crystal & system & method & remark & segregation energy relative to a substitutional site in bulk Ru (negative = favorable segregation) [eV] \\
\hline
Ta impurity at the (20-21) symmetric tilt boundary with [1-210] tilt axis in hexagonal close-packed Ru & replacing ruthenium 2.4 Å from the grain-boundary plane, one solute atom for every 0.72 nm² & r2SCAN meta-GGA & this method missed its lab check & -0.07 \\